Calculated properties

Hf2PtNiSi2 (R3m) was studied in WC, where its effective mass of electrons equals 1.15 mₑ.

ReSnTeS$_2$Se (Cm) (+3% biaxial strain in the (010) plane) was studied in HISS, where its calculated E$_{gap}$ equals 0.00 eV.

Mo$_4$Ru$_3$Al (Pmmm) was studied in rMS-RPBEl, where its calculated E$_{gap}$ equals 0.00 eV.

Within r2SCAN+rVV10, MnRuBr$_6$ (C2/m) (-0.8% biaxial strain in the (010) plane) is found to have a DOS within ~0.2 eV of E$_F$ of 0.353 states/eV per atom, a spin polarisation in the vicinity of the Fermi level of -12.25 %, a maximum local spin moment of 4.396 Bohr magnetons, an elastic strain energy of 0.861 meV per atom and an average in-plane normal stress (+ tensile, − compressive) of -0.546 GPa.

Pd5PbAs (P4/mmm) was studied in PET-MAD-S 1.6 (machine-learned potential), where its Voigt–Reuss–Hill shear modulus equals 42.93 GPa, its isotropic Young's modulus in the Voigt–Reuss–Hill (VRH) scheme equals 115.8 GPa, its second-order elastic constant C$_{11}$ equals 173.6 GPa, its second-order elastic constant C$_{12}$ equals 115.9 GPa, its second-order elastic constant C$_{13}$ equals 96.44 GPa and its second-order elastic constant C$_{33}$ equals 181.7 GPa.

Within r2SCAN, Al2Y3 (P4/mmm) (at 6 GPa) is found to have a calculated E$_{gap}$ of 0.00 eV.

PtVMoS$_6$ (Cm) (at 2 GPa) was studied in rev-vdW-DF2, where its atomic volume equals 16.9 Å3/atom.

Within r2SCAN+D3(BJ), C4H4GaI3N2 (P-1) (-1.6% biaxial strain in the (001) plane) (remark: doubtful) is found to have an effective mass of electrons of 5.92 mₑ.